crystal & space group & system & method & remark & result \\
\hline
molybdenum disilicide & I4/mmm & O_i & RPBE + defect scattering theory & not checked against measurements; only the initial slope, as a whole at.% may add far less & average residual resistivity per at.% over crystal directions, dilute limit 42.1 μΩ cm per at.% \\
O-covered RuAl(110) at a coverage of 12.0 O atoms/nm², starting from the clean surface & - & 1.00 nm² supercell & r2SCAN+rVV10 & a rebuilt layer, which a real surface needn't reach; from a provisional projection; r2SCAN+rVV10's magnetism here may be an artefact; this coverage is unstable against its neighbours, or a lower structure was missed & avg. ICOHP (Ru–Al back bonds, intact), before modification, surface Ru binding 1 added O -1.77 eV; mean ICOHP of the intact Ru–Al back bonds after modification, for surface Ru bonded to 1 added O -1.47 eV \\